GGA-PBEsol run on NaLiSe2 (space group P63/mmc) finished: electron effective mass m* = 0.28 mₑ
GFN1-xTB (tight binding) run on GeSi5N8 (space group Pm) finished: electron effective mass m* = 0.88 mₑ
GGA-PBEsol run on Pb3Nb2O8 (space group C2) (remark: doubtful) finished: electron effective mass m* = 1.17 mₑ
PW91 run on Sc2YInN4 (space group Pmm2) finished: electron effective mass m* = 0.27 mₑ